Task: estimate the TASK result for V_O + N near the interface of a-HfO2 on a-SiO2 (model 2) (1.0 Å from interface 1 on the amorphous HfO2 side) (remark: one site in one model; a metastable level in HSE06; the same calculation in HSE06 missed its lab check).
Answer: transition level above valence band of amorphous HfO2 (+2/+1) 1.89 eV and transition level above valence band of amorphous HfO2 (+1/0) 0.60 eV